We ran MACE-MPA-0+D3(BJ) (machine-learned potential) on monoclinic BiS4Sb3Te2 (Cm, #8) (remark: without LO-TO splitting) and found that its highest phonon wavenumber at q = 0 (without LO–TO splitting) is 254 cm-1.
When tetragonal Li5PS (P4/mmm, #123) is calculated with SOGGA, the atomic volume is 13.7 A^3/atom.
When monoclinic Na2ScTe4Y (P2/m, #10) is calculated with HSE06, the formation energy from the elements is -1.47 eV atom⁻¹.
When tetragonal Co2Ge2Y (I4/mmm, #139) ((001)-plane biaxial strain: -1.5%) is calculated with PBEsol, the atomic volume is 15.0 A^3/atom.
Experimentally, unstrained HfO3Sr (Pnma) has a static permittivity of 31 (ceramic, at 1 MHz). We ran PBEsol on orthorhombic HfO3Sr (Cmcm, #63) ((001)-plane biaxial strain: +3%, cell clamped out of plane) and found that its low-frequency dielectric constant is 63.5.
When tetragonal KMgSb (P4/nmm, #129) is calculated with PET-OMat-S+D3(BJ) (machine-learned potential), the formation energy from the elements is -0.59 eV atom⁻¹.
We ran r2SCAN on cubic Rh4S3Sc4Te (P-43m, #215) and found that its formation energy from the elements is -1.14 eV atom⁻¹.
When tetragonal NbSi2Ta2 (P4/mbm, #127) is calculated with HSE06, the atomic volume is 15.6 A^3/atom.
When tetragonal AlGe2Sb (I-42d, #122) is calculated with HSE06, the calculated direct gap E_g,dir is 0.933 eV.
When trigonal STeW (P-3m1, #164) (lattice fixed to that of HfSTe) is calculated with SOGGA, the N(E) within ~0.2 eV of E_F is 0.524 states/eV per atom.
We ran optPBE-vdW on orthorhombic Ag3Al (Cmmm, #65) and found that its atomic volume is 17.4 A^3/atom.
We ran PBEsol+D3(BJ) on tetragonal CsKRb2S2 (P-4m2, #115) and found that its calculated electronic band gap is 2.19 eV.
When orthorhombic AuGeY2 (Amm2, #38) is calculated with PBEsol, the atomic volume is 23.0 A^3/atom.
When LiHgBr3 (C2/m) (-0.5% biaxial strain in the (001) plane) is calculated with HSE06+D3(BJ), the calculated electronic band gap is 3.02 eV.
When tetragonal LuP2Ti2Zr (I4mm, #107) ((001)-plane biaxial strain: +1.5%, cell clamped out of plane) is calculated with HSE06, the calculated electronic band gap is 0.00 eV.
We ran PBEsol on trigonal AgCuF6 (P312, #149) and found that its magnetic moment is 0.00 μB/atom.